At the r²SCAN level, C6H5ClN6 (space group Pc) shows a r2SCAN gap without the coupling of 3.26 eV.

At the r2SCAN+rVV10 level, Br2KLi (space group Cmcm) shows a distance to the next valence band of 0.10 eV.

At the HSE level, CoO6RbTe (space group P312) shows a calculated band gap of 2.22 eV.

At the r²SCAN level, GeNi8Sn2 (space group Immm) shows a permittivity at 633 nm (ε1) of -7.0 and a permittivity at 633 nm (ε2) of 15.